Task: estimate the r²SCAN result for Y5Mo2O12 [C2/m] (+3% strain along the [100] axis, no transverse cell relaxation).
Answer: largest local magnetic moment (spin contribution) 0.341 Bohr magnetons, ΔE vs. the undeformed cell 10.28 meV per atom and uniaxial stress (tension positive) 8.527 GPa